Simulation summary

Q: What does LDA on r2SCAN+rVV10 geometries give for a vacuum-separated ZrO2 (001) slab containing 6 cation layers and constructed from the monoclinic structure (space group P21/c) (p(2×1), clean surfaces, 1 substitutional Nb at Zr sites with 1 N at O sites per 54 Å² cell, dopants in the second cation layer from the surface) (remark: the same calculation in r2SCAN+rVV10 missed its lab check)?
A: The E_seg (vs. film center, < 0 favorable) is -0.032 eV per Nb.